Cs2TlCrF6 [Fm-3m] | HSEsol | polycrystalline shear modulus in the Voigt-Reuss-Hill approximation 15.04 GPa | VRH-averaged elastic modulus E 40.25 GPa | elastic constant C11 76.60 GPa | elastic constant C12 23.67 GPa | elastic constant C44 10.11 GPa | maximum atom-resolved spin moment 2.566 μ_B
ordered Hf₀.₅Zr₀.₅O₂ [Cmmm] | DFT (PBEsol) | polycrystalline shear modulus in the Voigt-Reuss-Hill approximation 100.4 GPa | VRH-averaged elastic modulus E 261.4 GPa | ν (Hill average) 0.302 | longitudinal sound velocity v_l (polycrystalline) 6.927 km s⁻¹ | shear sound speed (polycrystalline) 3.692 km s⁻¹
D022 ZrAl3 [I4/mmm] | SevenNet-0 (machine-learned potential) | polycrystalline shear modulus in the Voigt-Reuss-Hill approximation 37.40 GPa | VRH-averaged elastic modulus E 100.9 GPa | elastic constant C11 158.4 GPa | elastic constant C12 131.2 GPa | elastic constant C13 70.38 GPa | elastic constant C33 151.9 GPa [experimental value: ZrAl3 (phase not stated): Young's modulus = 196 GPa (phase of the measured sample not explicitly stated)]
V2TaC2 [C2/c], on the lattice of Zr2TaC2 | PET-OMat-S (machine-learned potential) | polycrystalline shear modulus in the Voigt-Reuss-Hill approximation 59.27 GPa | VRH-averaged elastic modulus E 107.1 GPa | ν (Hill average) -0.097 | longitudinal sound velocity v_l (polycrystalline) 3.978 km s⁻¹ | shear sound speed (polycrystalline) 2.934 km s⁻¹ | θ_D from the mean sound velocity 383.2 K
Hf₂Ti₃V₂N₇ [R3m] | PET-OMat-S (machine-learned potential) | polycrystalline shear modulus in the Voigt-Reuss-Hill approximation 143.3 GPa | VRH-averaged elastic modulus E 362.1 GPa | elastic constant C11 431.5 GPa | elastic constant C12 152.2 GPa | elastic constant C13 180.1 GPa | elastic constant C33 413.3 GPa
PdFeP [P4/nmm] | PET-OMat-S (machine-learned potential) | polycrystalline shear modulus in the Voigt-Reuss-Hill approximation 53.34 GPa | VRH-averaged elastic modulus E 145.3 GPa | elastic constant C11 258.5 GPa | elastic constant C12 102.2 GPa | elastic constant C13 138.4 GPa | elastic constant C33 321.6 GPa
In₃AuTi₄ [P4/mmm] | SevenNet-l3i5 (machine-learned potential) | polycrystalline shear modulus in the Voigt-Reuss-Hill approximation 28.50 GPa | VRH-averaged elastic modulus E 78.46 GPa | elastic constant C11 130.7 GPa | elastic constant C12 76.00 GPa | elastic constant C13 100.4 GPa | elastic constant C33 158.4 GPa
CrAs2 [P63/mmc] | r2SCAN meta-GGA | polycrystalline shear modulus in the Voigt-Reuss-Hill approximation 48.81 GPa | VRH-averaged elastic modulus E 127.2 GPa | elastic constant C11 135.6 GPa | elastic constant C12 84.94 GPa | elastic constant C13 60.90 GPa | elastic constant C33 325.9 GPa
distrontium iridium tetroxide (Sr₂IrO₄) [I4/mmm] | DFT (PBEsol) (remark: doubtful) | polycrystalline shear modulus in the Voigt-Reuss-Hill approximation 63.39 GPa | VRH-averaged elastic modulus E 166.8 GPa | elastic constant C11 260.8 GPa | elastic constant C12 145.1 GPa | elastic constant C13 67.84 GPa | elastic constant C33 277.4 GPa
LiIrSi2O6 [R3] | MACE-MPA-0 (machine-learned potential) | polycrystalline shear modulus in the Voigt-Reuss-Hill approximation 61.19 GPa | VRH-averaged elastic modulus E 166.1 GPa | elastic constant C11 348.7 GPa | elastic constant C12 128.9 GPa | elastic constant C13 111.3 GPa | elastic constant C33 339.5 GPa
AlMn₃Ta₂ [P4/mmm] | PET-OMat-S (machine-learned potential) | polycrystalline shear modulus in the Voigt-Reuss-Hill approximation 90.35 GPa | VRH-averaged elastic modulus E 232.9 GPa | elastic constant C11 308.4 GPa | elastic constant C12 122.0 GPa | elastic constant C13 117.5 GPa | elastic constant C33 322.1 GPa
NiIr₄Ru [Amm2] | SevenNet-l3i5 (machine-learned potential) | polycrystalline shear modulus in the Voigt-Reuss-Hill approximation 87.05 GPa | VRH-averaged elastic modulus E 238.2 GPa | ν (Hill average) 0.368 | longitudinal sound velocity v_l (polycrystalline) 4.779 km s⁻¹ | shear sound speed (polycrystalline) 2.184 km s⁻¹ | θ_D from the mean sound velocity 303.5 K